Computed values

According to HISS, RbBrF2 (R-3m, #166) (-2.25% biaxial (0001) strain at constant perpendicular cell length) (remark: without LO-TO splitting) has a highest-frequency Γ mode without LO–TO splitting of 500 cm-1.